Computed values

* In_6 supported on non-terminated Ge(100) with a p(2×2) buckled-dimer structure, unreacted with the surface: r2SCAN+rVV10 (remark: this method missed its lab check; the flat form isn't level) energy of the heaped or upright form less the flat-lying form 0.68 eV
* bare (111)-oriented aluminum surface, W atom (bonded to 5 Cl, and to 4 Al of the surface) of intact adsorbed WCl5, coverage 0.91 per nm²: r2SCAN on r2SCAN+rVV10 geometries (remark: may be in another magnetic state) Bader charge of W (ground state) 0.46 e, Bader charge of W (with the core hole, counting its charge) 0.06 e, adsorbate's gain of Bader electrons with the core hole (which overstates the charge transfer) 1.24
* orthorhombic ZrSi₂ (zirconium disilicide) in Cmcm, freestanding nanowire (growth direction [001], diameter 1.32 nm), 30 atoms per repeat, as Zr10Si20, 300 K, current along the wire: RPBE on rescaled r2SCAN geometries (remark: not checked against measurements) ballistic conductance 4.44 G₀, ballistic conductance per cross-sectional area 0.248 ×10¹⁵ S/m², ratio to the bulk's ballistic conductance per area 0.651, ratio to the bulk's conductivity (at the same constant relaxation time) 0.400
* vapor-phase ligand metathesis of SiH₃OCH₃ with AlH₃ giving SiH₄ and AlH₂(CH₃O): PW6B95-D3(BJ)//ωB97X-D3(BJ) (remark: not checked against measurements) reaction enthalpy at 298 K -55.3 kJ/mol
* Mn adatom at a close-packed Rh(100) step: transition-state theory on RPBE with PBEsol's prefactor (remark: the same calculation in r2SCAN+rVV10 missed its lab check on barriers) rate per path of hopping along the step's foot (25 °C) 140000 s⁻¹, rate per path of hopping along the step's foot (100 °C) 4.5e+06 s⁻¹, rate per path of hopping along the step's foot (250 °C) 2.3e+08 s⁻¹, rate per path of hopping along the step's foot (400 °C) 2.1e+09 s⁻¹
* beta-gallium(III) oxide in C2/m, iron-for-gallium substitution paired with lithium in an interstitial position, in its lowest form at each charge: HSE06 (remark: not checked against measurements) relaxation volume (charge 0) 9.6 Å³
* tetragonal Ta₂Si (ditantalum silicide) in I4/mcm, freestanding nanowire (growth direction [001], diameter 0.85 nm), 18 atoms per repeat, as Ta12Si6, 300 K, current along the wire: r²SCAN (remark: not checked against measurements; magnetic here, unlike the bulk, perhaps spuriously; functionals differ widely on its moments) ballistic conductance (Fermi level shifted by -0.2 eV) 3.43 G₀, ballistic conductance (Fermi level shifted by -0.1 eV) 2.66 G₀, ballistic conductance (Fermi level shifted by +0.1 eV) 2.60 G₀, ballistic conductance (Fermi level shifted by +0.2 eV) 2.54 G₀
* tetragonal MoSi₂ (molybdenum disilicide) in I4/mmm, beryllium-for-molybdenum substitution: PBEsol on r2SCAN geometries (remark: not checked against measurements; may not be converged with the cell's size) solution energy (against bulk Be and bulk Mo) 3.87 eV
* diamond (carbon), cadmium on a lattice site, charge +1, spin 3/2, about Td symmetry: r2SCAN on HSE06 geometries net spin on all the C atoms 2.71 electrons, net spin on all the Cd atoms 0.29 electrons
* In on Al's site near the interface of Al2O3 on As-terminated In0.5Ga0.5As(001), 0.2 Å into the amorphous Al2O3 from interface 1, the upper As-terminated (001) face of In0.5Ga0.5As against Al2O3, at a site bonded to 1 As + 4 O: r²SCAN (remark: one site in one model; shallow levels aren't counted; includes a wider rearrangement of the stack) stable charge across the gap of In0.5Ga0.5As 0.00 e
* 2H polytype of MoTe₂ (P63/mmc) with vanadium replacing 12.5% of the molybdenum (1.6×10²¹ dopant atoms per cm³), bulk layered crystal, periodic array of neutral dopants, at the undoped r2SCAN+rVV10 lattice, no spin-orbit coupling: HSE06 on r2SCAN+rVV10 geometries (remark: not checked against measurements) calculated band gap of the undoped host 1.181 eV, calculated gap between the doped cell's filled and empty bands (at the sampled k-points) 0.321 eV
* additional ruthenium atom in the amorphous AlN matrix, mean over cells' lowest sites: r2SCAN+rVV10 on r2SCAN geometries (remark: not checked against measurements; a learned potential made the glass) transition level above valence band (+2/+1) 0.51 eV
* free-standing fluorite-type CeO₂ (Fm-3m) nanosheet with (111) faces and 5 cation layers, with 1 × (O replaced by 2 Cl) on each face per 51 Å² cell: LDA on r2SCAN+rVV10 geometries (remark: not checked against measurements) surface energy (mean of both faces, relative to the crystal and free HCl and H2O at 0 K) 0.41 J/m2, energy relative to the bulk cubic (fluorite, Fm-3m) phase and free HCl and H2O at 0 K 130.9 meV per cation, energy change from the bare film (per O replaced by 2 Cl, taking up HCl and giving off H2O, negative if favorable) -1.936 eV, magnitude of the difference between its faces' vacuum levels 0.00 eV
* AlN(0001) at 3 F per 4 top-layer Al, in which 4.0 N atoms per nm² have each been replaced by 3 F, 1.00 nm² cell: r2SCAN+rVV10 (remark: a rebuilt layer, which a real surface needn't reach; from a provisional projection; the polar slab has an unscreened field) mean ICOHP of the intact back bonds to F, N before the modification (surface Al bonded to 1 F of the added atoms) -5.60 eV, mean ICOHP of the intact back bonds to F, N after the modification (surface Al bonded to 1 F of the added atoms) -5.78 eV
* additional zinc atom in the amorphous Si₂N₂O matrix, charge +2, Fermi level at mid-gap, mean over cells' lowest sites: DD-PBE0 on r2SCAN geometries (remark: not checked against measurements; a learned potential made the glass; the guest binds to a flaw of the glass in some cells) solution energy (against a free Zn atom) 0.69 eV
* a Ga vacancy near the interface of pseudomorphic Al0.25Ga0.75N on GaN(0001), 3.6 Å into the GaN from interface 1, the Ga face, (0001), of GaN against Al0.25Ga0.75N, at a site bonded to 4 N: HSE06 (remark: one site in one model; a metastable level; the defect moves or rebonds away from this site; a broken-symmetry spin state; this method missed its lab check) transition level above valence band of GaN (+2/+1) 0.95 eV, transition level below conduction band of GaN (+2/+1) 2.26 eV, transition level above valence band of Al0.25Ga0.75N (+2/+1) 1.19 eV, transition level below conduction band of Al0.25Ga0.75N (+2/+1) 2.52 eV